crystal & space group & case & functional & remark & DOS within ~0.2 eV of EF [states/eV per atom] \\
\hline
epsilon-Au₃In & - & (001) face, 20.5 Å film & optB88-vdW & - & 0.304 \\
Zr₂ZnAl & #38 & (010) face, 5.0 Å film & DFT (r2SCAN) & - & 1.151 \\
Zn₂In₃ & #127 & - & hybrid DFT (HSE06) & - & 0.357 \\
PdNi₂B & #63 & (010) face, 8.3 Å film & DFT-PBEsol & - & 0.708 \\
Mg₅La₂Sc & #139 & (100) face, 12.5 Å film & DFT-PBEsol & doubtful: the cell's symmetry or starting geometry may have kept it from a lower structure & 1.031 \\
MgW₄Ir₅ & #123 & (110) face, 7.9 Å film & vdW-DF2 & - & 0.913 \\
TiTaIn₂ & #123 & (110) face, 6.2 Å film & DFT (r2SCAN) & - & 0.917 \\
Sc₂ZnAl₃ & #194 & (101̄0) face, 9.2 Å film & hybrid DFT (HSE06) & - & 0.584 \\
Nb₈Mn & #139 & (100) face, 4.8 Å film & r²SCAN+rVV10 & - & 1.141 \\
Zr₄ZnIn & #12 & (110) face, 10.9 Å film & DFT-PBEsol & - & 0.859 \\
Rh₅Pt₄ & #139 & (001) face, 7.7 Å film & hybrid DFT (HSE06) & - & 1.015 \\
Ba₆Mg₅Ag & #65 & (100) face, 9.0 Å film & DFT-PBEsol & - & 1.143 \\
Nb₅C₂ & #15 & (110) face, 10.0 Å film & DFT (r2SCAN) & - & 0.545 \\
Ni3Si & I4/mmm & (100) surface, 5.2 Å film & hybrid DFT (HSE06) & - & 0.645 \\
ZrAuCu & #187 & (112̄0) face, 8.9 Å film & HISS & - & 0.651 \\
Cu3Sn & - & (0001) film, about 8 Å thick, with Al for the outermost Sn & DFT (LDA) & - & 0.468 \\
LaZnAs₂ & #129 & - & hybrid DFT (HSE06) & doubtful & 0.240 \\
ZrNb2N & P4/nmm & (101) surface, 9.4 Å film & DFT (r2SCAN) & - & 0.817 \\
Rb₂WBr₆ & #225 & (111) face, 11.9 Å film & r²SCAN+SOC & - & 1.030 \\
B2 ScZn & #221 & (110) face, 9.3 Å film & DFT-PBEsol & - & 1.309 \\
VMo₂ & #139 & (001) face, 13.8 Å film & rev-vdW-DF2 & - & 1.123 \\
Sc₄AsS₃ & #139 & (100) face, 10.4 Å film & DFT (r2SCAN) & - & 0.582 \\
Pt₂ZnSi₂ & #12 & (110) face, 12.4 Å film & optB88-vdW & - & 0.255 \\
Pt₃Cu & #166 & (101̄0) face, 5.5 Å film & DFT-PBEsol & - & 1.538 \\